Computed values

With DFT-PBEsol, we obtain for HfSiC₂ [P6₃mc] (2.5 GPa) a calculated band gap E_g of 1.0 eV.

Calculations on AuBiAsBr [R3m] with PBE+D3 yield a calculated band gap E_g of 0.4 eV.

Calculations on cubic barium metatitanate [Pm3̄m] with DFT-PBEsol yield a calculated band gap E_g of 1.8 eV. Experimentally, it has a band gap of 3.41 eV (thermal gap from high-temperature equilibrium conductivity (above 600 C), conductivity minimum vs PO2).

Calculations on rock-salt yttrium monoarsenide with DFT-HSE06 yield a calculated band gap E_g of 0.0 eV.

With DFT (LDA), we obtain for In₃Ga₅Te₃Se₅ [P3m1] a calculated band gap E_g of 0.0 eV.

With DFT-PBE, we obtain for cubic rubidium calcium trichloride a calculated band gap E_g of 4.9 eV.

Calculations on WMoGeSi3 [P4mm] (+2% biaxial strain in the (001) plane) with DFT (LDA) yield a calculated band gap E_g of 0.0 eV.

With DFT-PBEsol, we obtain for Ga₃AlN₄ [Pm] (Pm site ordering, fraction of unlike pairs = 42%) a calculated band gap E_g of 2.4 eV. As measured, Al0.25Ga0.75N (alloy) has an optical gap of 4.2 eV (film, nanostructure, 10 K, approximate absorption edge, waveguide layer in GaN quantum dot heterostructure, photoluminescence excitation).